Computed values

## AsS2 (No. 205)
DFT (LDA) results
remark: doubtful: it includes the strain energy of another functional's geometry
relative energy vs. the P21 polymorph: 245.2 meV atom⁻¹

## LiFeO2 (I41/amd), spins up-up-down-down
MS0 results
remark: doubtful: the cells may be in different spin or electronic states, so their differences needn't come from the stated change
density of states within about 0.4 eV of the Fermi energy: 0.306 states/eV per atom
max. atomic spin moment m_s: 2.287 Bohr magnetons
energy relative to the FM-initialized state: -342.0 meV per Fe atom
observed: LiFeO2 (tetragonal, I41/amd): ordered moment = 4.5 μB (for Fe, 77 K)

## Pt4V (No. 12)
DFT-PBEsol results
crystal density: 19.00 g/cm³
average nearest-neighbor distance: 2.702 Å
unit cell dimension a: 8.691 Å
lattice parameter b: 3.845 Å
cell length c: 6.147 Å
conventional unit-cell parameter β: 135.0 deg

## Pt2AgAuGa4 (Pm)
vdW-DF3-opt2 results
density of states within about 0.2 eV of the Fermi energy: 0.274 states/eV per atom

## WIn2O6 (No. 121)
MACE-MPA-0 (machine-learned potential) results
lowest optical-branch frequency at the BZ center (negative for an imaginary mode): 67.69 cm^-1

## Al3Ir2RuSc3 (No. 189)
PET-OMAD-S (machine-learned potential) results
C44: 58.75 GPa
ν (Hill average): 0.360
polycrystalline longitudinal sound velocity: 4.874 km s⁻¹
transverse elastic wave velocity in the polycrystal: 2.281 km s⁻¹
θ_D from elastic constants: 301.6 K

## Ag6AsPO8 (No. 146)
evGW0@r2SCAN results
calculated E_g: 1.9 eV

## SnC (R3m)
DFT (r2SCAN) results
crystal density: 6.742 g/cm³
average nearest-neighbor distance: 2.186 Å
unit cell dimension a: 3.570 Å
cell length c: 70.00 Å
⟨d_NN⟩ (Sn site, 4-fold coordination): 2.187 Å